Computed values

[r2SCAN+D3(BJ)+SOC] CaCdI4 (C2/m, no. 12), atomically thin sheet, layer count 1: electron affinity (EA) = 3.93 eV
[PBEsol] CuNi2 (I41/amd, no. 141), (001) surface, 10.5 Å slab: E_surf = 2.25 J m-2